Simulation summary

At the DFT-PBEsol level, substitutional Au on the Ag site (site 2 of 2) in AgAl5 (P3m1, No. 156) (1 in 8) shows a substitution energy of -0.5 eV.

At the DFT-PBEsol level, Hf substituting for Ti (6-fold site) in Ti2Ni (Fd-3m) (1 in 16) shows a substitution energy of 0.3 eV.

According to DFT-r2SCAN, La substituting for Ca (next to 1 Ca, 12 Pt and 3 Sr) in SrCa3Pt8 (Cm) (1 in 9) has a substitution energy of -0.5 eV.

At the r²SCAN+rVV10 level, Hg substituting for In (site 3 of 4) in In4Ga3As7 (Cm) (1 in 12) (remark: doubtful: it includes the strain energy of another functional's geometry) shows a substitution energy of 1.4 eV.

According to PET-MAD-S 1.6 (machine-learned potential), substitutional Zr on the Al site (site 2 of 3) in Al6Fe (Cmcm, No. 63) (1 in 24) has a substitution energy of -0.3 eV.

At the r²SCAN+rVV10 level, substitutional Ni on the Rh site in IrMg4RhSn2 (P-6m2, No. 187) (1 in 4) (remark: doubtful) shows a substitution energy of 0.7 eV.

According to DFT-PBEsol, substitutional Ru on the Rh site in Ge2Rh4Y (P42/mnm, No. 136) (1 in 16) has a substitution energy of 0.6 eV.

At the DFT-PBEsol level, Ni substituting for Au in La2Au (Pnma) (1 in 8) shows a substitution energy of 1.1 eV.

At the DFT-HSE06 level, substitutional S on the Se site (site 2 of 2) in CrNaSe2 (R3m, No. 160) (1 in 14) (remark: doubtful: it includes the strain energy of another functional's geometry) shows a substitution energy of -0.2 eV.

At the r²SCAN+SOC level, substitutional Bi on the Sn site in C2Nb4PSn (P-6m2, No. 187) (1 in 4) shows a substitution energy of 0.9 eV.

According to DFT-PBEsol, Co substituting for Ti in TiGaF6 (R-3) (1 in 4) has a substitution energy of 4.4 eV.

At the MS-B86bl level, substitutional Mn on the Ru site in AlFeRu2 (R-3m, No. 166) (1 in 16) (remark: doubtful: it includes the strain energy of another functional's geometry) shows a substitution energy of 0.5 eV.

At the OFR2 level, Al substituting for Sn (site 2 of 2) in SnSi2Ge3 (Pmm2) (1 in 8) (remark: doubtful: it includes the strain energy of another functional's geometry) shows a substitution energy of -0.1 eV.

At the DFT-PBEsol level, substitutional W on the Sc site (next to 7 Cu, 6 Sc and 1 Zn) in Cu5Sc6Zn (Cmmm, No. 65) (1 in 18) shows a substitution energy of 2.2 eV.

At the DFT-HSE06 level, substitutional Ni on the Pd site in AgPd2Sc2 (P4/mbm, No. 127) (1 in 12) shows a substitution energy of 0.9 eV.

At the DFT-r2SCAN level, substitutional Mn on the Fe site in FeZn6 (Fm-3m, No. 225) (1 in 4) (remark: doubtful: it includes the strain energy of another functional's geometry) shows a substitution energy of 0.0 eV.